Relaxed structures from a DFT study of an SnS-type monolayer of SnSe; at +2% biaxial strain

They can include metastable forms, forms that only their symmetry keeps from distorting, and reference structures, such as a clean host or a free molecule. Many lattices were held, and may come from another functional.

A free-standing sheet (2 Se and 2 Sn atoms), relaxed in r2SCAN+rVV10:
4
Lattice="4.5709 0 0 0 4.2593 0 0 0 17" pbc="T T F"
Se 1.217 0 6.814
Sn 2.713 2.13 7.746
Sn 4.559 0 9.254
Se 1.484 2.13 10.186

A free-standing sheet (2 Se and 2 Sn atoms), relaxed in r2SCAN:
4
Lattice="4.7007 0 0 0 4.2412 0 0 0 17" pbc="T T F"
Se 1.273 0 6.819
Sn 2.772 2.121 7.771
Sn 0.005 0 9.229
Se 1.503 2.121 10.181

A free-standing sheet (2 Se and 2 Sn atoms), relaxed in PBEsol:
4
Lattice="4.3211 0 0 0 4.322 0 0 0 17" pbc="T T F"
Se 1.078 0 6.82
Sn 2.597 2.161 7.662
Sn 4.277 0 9.338
Se 1.474 2.161 10.18

A free-standing sheet (2 Se and 2 Sn atoms), relaxed in LDA:
4
Lattice="4.2813 0 0 0 4.2821 0 0 0 17" pbc="T T F"
Se 1.056 0 6.842
Sn 2.586 2.141 7.651
Sn 4.224 0 9.349
Se 1.473 2.141 10.158
